We ran ωB97M-V/SMD//B3LYP-D4 on the second transition state in the aqueous cleavage of the Sn-N bond of Sn(OH)3-NHSn(OH)3 (a cluster model of the oxidised surface of a nitride of Sn) by HF2⁻ (3 further explicit waters, etchant at 1 mol/L, a path on which the metal first binds the new group; at this point: Sn-F forms and H transfer) and found that its WBI(Sn–N_leaving) is 0.45, its charge of the central Sn in Knizia's intrinsic atomic orbital scheme is 1.97 e, its leaving N atom charge (IAO) is -0.96 e and its Wiberg bond order of the Sn–F bond being formed is 0.05.

We ran ωB97M-V/SMD//B3LYP-D4 on the third transition state in the aqueous cleavage of the Sn-N bond of Sn(OH)3-NHSn(OH)3 (a cluster model of the oxidised surface of a nitride of Sn) by HF2⁻ (3 further explicit waters, etchant at 1 mol/L, a path on which the metal first binds the new group; at this point: Sn-N breaks) and found that its WBI(Sn–N_leaving) is 0.03, its charge of the central Sn in Knizia's intrinsic atomic orbital scheme is 2.02 e and its leaving N atom charge (IAO) is -1.01 e.